Task: estimate the PBEsol+DMFT result for PdPbF₆ (R3̄m).
Answer: maximum dynamically screened moment of a d shell in the paramagnetic state 0.087 μB and maximum short-time (τ = 0) d-shell moment 1.014 μB

Task: estimate the PBEsol+DMFT result for GdNiO₃ (Pnma).
Answer: maximum dynamically screened moment of a d shell in the paramagnetic state 0.615 μB and maximum short-time (τ = 0) d-shell moment 1.368 μB

Q: What does PBEsol+DMFT give for CaMnGe2O7 (C2)?
A: The maximum dynamically screened moment of a d shell in the paramagnetic state is 2.968 μB and the maximum short-time (τ = 0) d-shell moment is 3.160 μB.

Q: What does PBEsol+DMFT give for HfPtNiIn (F4̄3m)?
A: The maximum dynamically screened moment of a d shell in the paramagnetic state is 0.116 μB, the maximum short-time (τ = 0) d-shell moment is 0.990 μB and the effective mass enhancement is 1.232.

Q: What does PBEsol+DMFT give for the SmRh(110) surface (Pm3̄m) (4.8 Å thick layer)?
A: The maximum dynamically screened moment of a d shell in the paramagnetic state is 0.063 μB, the maximum short-time (τ = 0) d-shell moment is 1.186 μB and the effective mass enhancement is 1.068.

Task: estimate the PBEsol+DMFT result for Fe₆AlGa₂B₆ (C2/m).
Answer: maximum dynamically screened moment of a d shell in the paramagnetic state 0.746 μB, maximum short-time (τ = 0) d-shell moment 1.815 μB and effective mass enhancement 2.212

Q: What does PBEsol+DMFT give for Co₃NiSe₄S₄ (C2/m)?
A: The maximum dynamically screened moment of a d shell in the paramagnetic state is 0.101 μB, the maximum short-time (τ = 0) d-shell moment is 1.362 μB and the effective mass enhancement is 1.140.

Q: What does PBEsol+DMFT give for the neutral point defect Al(Cr) (site 2 of 2) in ScCr₂AlS₆ (R3) (cell size N_atoms = 30)?
A: The maximum dynamically screened moment of a d shell in the paramagnetic state is 3.108 μB and the maximum short-time (τ = 0) d-shell moment is 3.319 μB.

Task: estimate the PBEsol+DMFT result for In substituting for Cr in Cu4CrSe4 (I-42m) (1 in 4).
Answer: maximum dynamically screened moment of a d shell in the paramagnetic state 2.864 μB and maximum short-time (τ = 0) d-shell moment 3.326 μB

Task: estimate the PBEsol+DMFT result for the Fe₇Ir(100) surface (I4/mmm) (4.0 Å thick layer).
Answer: maximum dynamically screened moment of a d shell in the paramagnetic state 2.657 μB and maximum short-time (τ = 0) d-shell moment 2.846 μB

Task: estimate the PBEsol+DMFT result for Ni₇PtCu (Fmm2).
Answer: maximum dynamically screened moment of a d shell in the paramagnetic state 0.351 μB, maximum short-time (τ = 0) d-shell moment 1.043 μB and effective mass enhancement 2.226

Q: What does PBEsol+DMFT give for Ti₃Ag₄ (I4/mmm)?
A: The maximum dynamically screened moment of a d shell in the paramagnetic state is 0.660 μB and the maximum short-time (τ = 0) d-shell moment is 1.792 μB.

Task: estimate the PBEsol+DMFT result for CoNi₂Sn₄ (R3̄m).
Answer: maximum dynamically screened moment of a d shell in the paramagnetic state 0.212 μB and maximum short-time (τ = 0) d-shell moment 1.383 μB

Q: What does PBEsol+DMFT give for the point defect N(O) in FeVO₄ (I4̄m2) (1/16 substitution)?
A: The maximum dynamically screened moment of a d shell in the paramagnetic state is 4.551 μB and the maximum short-time (τ = 0) d-shell moment is 4.596 μB.

Q: What does PBEsol+DMFT give for the point defect Hf(Zr) in AgFeZr₂F₁₁ (C2/m) (1/4 substitution)?
A: The maximum dynamically screened moment of a d shell in the paramagnetic state is 3.923 μB and the maximum short-time (τ = 0) d-shell moment is 3.933 μB.

Task: estimate the PBEsol+DMFT result for Mn5PtNi6 (Pmmm).
Answer: maximum dynamically screened moment of a d shell in the paramagnetic state 3.557 μB and maximum short-time (τ = 0) d-shell moment 3.708 μB

Q: What does PBEsol+DMFT give for MgNi4As2 (P42/mnm)?
A: The maximum dynamically screened moment of a d shell in the paramagnetic state is 0.071 μB, the maximum short-time (τ = 0) d-shell moment is 0.987 μB and the effective mass enhancement is 1.386.

Task: estimate the PBEsol+DMFT result for the (001) surface of Y3Fe4Ga4 (I-43m) (10.9 Å film).
Answer: maximum dynamically screened moment of a d shell in the paramagnetic state 1.322 μB, maximum short-time (τ = 0) d-shell moment 2.138 μB and effective mass enhancement 2.022

Task: estimate the PBEsol+DMFT result for the RhCo₃Pt(112̄0) surface (R3m) (3.9 Å thick layer).
Answer: maximum dynamically screened moment of a d shell in the paramagnetic state 1.562 μB, maximum short-time (τ = 0) d-shell moment 1.891 μB and effective mass enhancement 3.446

Task: estimate the PBEsol+DMFT result for Mo₂C (R3̄m).
Answer: maximum dynamically screened moment of a d shell in the paramagnetic state 0.086 μB, maximum short-time (τ = 0) d-shell moment 1.746 μB and effective mass enhancement 1.099

Q: What does PBEsol+DMFT give for the point defect Ru(Fe) in Ti₂MnFePt₂Al₂ (P4̄m2) (1/4 substitution)?
A: The maximum dynamically screened moment of a d shell in the paramagnetic state is 1.397 μB and the maximum short-time (τ = 0) d-shell moment is 1.985 μB.

Task: estimate the PBEsol+DMFT result for the CrIr₅(010) surface (Cmmm) (11.4 Å thick layer).
Answer: maximum dynamically screened moment of a d shell in the paramagnetic state 0.716 μB, maximum short-time (τ = 0) d-shell moment 2.121 μB and effective mass enhancement 1.243

Q: What does PBEsol+DMFT give for the Ti₄CO₅(100) surface (C2/m) (12.2 Å thick layer)?
A: The maximum dynamically screened moment of a d shell in the paramagnetic state is 0.131 μB, the maximum short-time (τ = 0) d-shell moment is 1.388 μB and the effective mass enhancement is 1.179.

Q: What does PBEsol+DMFT give for Pt₂Pd₂Ni₅ (C2/m)?
A: The maximum dynamically screened moment of a d shell in the paramagnetic state is 0.451 μB, the maximum short-time (τ = 0) d-shell moment is 1.060 μB and the effective mass enhancement is 2.075.

Q: What does PBEsol+DMFT give for the MnBSi(010) surface (P2₁/m) (7.1 Å thick layer)?
A: The maximum dynamically screened moment of a d shell in the paramagnetic state is 1.084 μB, the maximum short-time (τ = 0) d-shell moment is 2.204 μB and the effective mass enhancement is 1.827.

Task: estimate the PBEsol+DMFT result for Ta₅Fe (P4/mmm).
Answer: maximum dynamically screened moment of a d shell in the paramagnetic state 0.410 μB, maximum short-time (τ = 0) d-shell moment 1.804 μB and effective mass enhancement 1.173

Task: estimate the PBEsol+DMFT result for CsCo2P2 (I4/mmm).
Answer: maximum dynamically screened moment of a d shell in the paramagnetic state 0.123 μB, maximum short-time (τ = 0) d-shell moment 1.397 μB and effective mass enhancement 1.248

Task: estimate the PBEsol+DMFT result for a neutral Al-on-Ga antisite in MnGaAlO4 (Cmcm) (28-atom cell) (remark: not the ground state).
Answer: maximum dynamically screened moment of a d shell in the paramagnetic state 4.867 μB and maximum short-time (τ = 0) d-shell moment 4.880 μB

Q: What does PBEsol+DMFT give for Hf₃Co₂Au₃ (P6̄2m)?
A: The maximum dynamically screened moment of a d shell in the paramagnetic state is 0.103 μB, the maximum short-time (τ = 0) d-shell moment is 1.405 μB and the effective mass enhancement is 1.136.

Q: What does PBEsol+DMFT give for the TiWO₃(100) surface (C2/m) (10.4 Å thick layer)?
A: The maximum dynamically screened moment of a d shell in the paramagnetic state is 0.408 μB, the maximum short-time (τ = 0) d-shell moment is 1.419 μB and the effective mass enhancement is 1.333.

Task: estimate the PBEsol+DMFT result for the CuNb₂O₆(100) surface (P1̄) (10.9 Å thick layer) (remark: not the ground state).
Answer: maximum dynamically screened moment of a d shell in the paramagnetic state 0.845 μB and maximum short-time (τ = 0) d-shell moment 0.940 μB

Task: estimate the PBEsol+DMFT result for the point defect Sb(Si) (site 3 of 4) in TiNi₃Si₄ (Pmc2₁) (dopant: Sb, 12.5%).
Answer: maximum dynamically screened moment of a d shell in the paramagnetic state 0.137 μB and maximum short-time (τ = 0) d-shell moment 1.609 μB